First-principles data

| Crystal | Space group | Case | Theory | Result |
|---|---|---|---|---|
| γ-TiAl | P4/mmm | Ta substituting for Ti, 1 in 16 | PBEsol | substitution energy 0.3 eV |
| Sc2SeSTe | #8 | - | rVV10 | formation energy -1.6 eV per atom |
| Hf5In2 | C2/m | - | LDA | calculated VBM–CBM gap 0.0 eV |
| Ti2TaSb | P42/mmc | - | r2SCAN | length of lattice vector a 5.197 angstrom; cell length c 5.289 angstrom |
| Ru-Rh compound Ru5Rh7 | #10 | neutral Ru monovacancy (V_Ru) (next to 6 Rh and 6 Ru), 24-atom cell | HSE06 | density of states within about 0.4 eV of the Fermi energy 0.860 states/eV per atom |
| Ta4CN | #12 | neutral Ta monovacancy (V_Ta) (next to 2 C and 1 N), 36-atom cell | PBEsol | density of states within about 0.4 eV of the Fermi energy 0.356 states/eV per atom |
| ScAl2 | P63/mmc | (10-10) surface, 4.6 Å film | PBEsol | E_vac − EF 3.7 eV |
| CuGa4AlO8 | F-43m | - | MS-B86bl | density of states within about 0.4 eV of the Fermi energy 0.489 states/eV per atom |
| Cd3ZnTe4 | Cm | - | LDA | CBM effective mass 0.06 mₑ |
| Ta-Au compound TaAu4 | #139 | - | r2SCAN | density of states within about 0.4 eV of the Fermi energy 0.421 states/eV per atom; modulus of rigidity (Hill average) 38.34 GPa; Hill-averaged Young's modulus 106.9 GPa; C11 234.2 GPa; C12 119.3 GPa; C13 151.7 GPa |
| HfTiV2O8 | Cmmm | - | MACE-MPA-0 (machine-learned potential) | cell volume per atom 11 Å³ per atom |
| Ca2AgO6At | #146 | - | r2SCAN | length of lattice vector a 5.783 angstrom; cell length c 14.85 angstrom |
| In3Ga2Al3As8 | Cm | Ge substituting for Al (site 1 of 3), 1 in 9 | HSE06 | calculated largest spacing between adjacent energy levels near the Fermi level 0.984 eV; calculated E_LUMO − E_HOMO 0.000 eV |
| V-Ni-Ga compound VNiGa | #107 | (110) slab, 3.8 Å film | HSE06 | E_vac − EF 4.5 eV |
| magnesium cadmium telluride Mg4CdTe5 | #160 | - | PBEsol | lowest ω_opt(Γ) (< 0 if imaginary) 21.72 cm-1 |
| NaNpCO5 | Pmn21 | - | r2SCAN | calculated E_LUMO − E_HOMO 1.692 eV |